Crystal, Symmetry, System, Method, Result
Nb9Mo2C9, "P-1, #2", (20-1) face, DFT-r2SCAN, work function 3.74 eV
La6SiTe5, "P-3m1, #164", -, r2SCAN+D4, formation energy -1.69 eV per atom
LaSc19Hf4N24, I4/mmm, -, DFT-r2SCAN, density 6.05 g/cm³; energy above competing phases 52 meV/atom; cohesive energy 6.72 eV/atom; states at Fermi level 0.12 per eV per atom
beta-boron oxide, "Cmc2_1, #36", -, DFT-r2SCAN, hole self-trapping energy 1.02 eV; depth of the self-trapped hole's level 2.67 eV
SrO, P63/mmc, N on O's site, "r2SCAN, against HSE06's band edges", "defect's donor level, below the conduction-band bottom 2.98 eV; defect's acceptor level, above the valence-band top 2.57 eV; depth of N's deepest level 1.43 eV"
Mg7Pt8Tl, I4/mmm, -, DFT-r2SCAN, volume 15.8 Å³ per atom
CaTi2Ta4N10, "Cm, #8", compare: mixture, DFT (LDA), calculated band gap in LDA 0.84 eV
LiAgAu2Ti2O6, "C2/m, #12", -, DFT-r2SCAN, bulk modulus 123 GPa
La3GeC, Pnma, -, DFT-r2SCAN, density 6.49 g/cm³; energy above competing phases 49 meV/atom; cohesive energy 5.20 eV/atom; states at Fermi level 0.57 per eV per atom
Ti3TcRu2, Cmmm, -, DFT-r2SCAN, mean energy of a set of vacancies 2.79 eV
Fe3Pd13, "Amm2, #38", -, DFT-r2SCAN, volume 14.6 Å³ per atom
V15RhB16, "Pmm2, #25", -, DFT-r2SCAN, density 5.98 g/cm³; energy above competing phases 28 meV/atom; cohesive energy 6.31 eV/atom; states at Fermi level 0.40 per eV per atom
Ba2Ag5Ga3, "P-4m2, #115", -, DFT-r2SCAN, volume 23.6 Å³ per atom
Mn5O8, "P6_3mc, #186", -, r2SCAN+U, bulk modulus 159 GPa
Pb3Zr2TiO9, "P3m1, #156", -, r2SCAN+rVV10, calculated least direct gap 3.26 eV
D019 YAl3, P63/mmc, -, DFT (LDA), calculated band gap 0.00 eV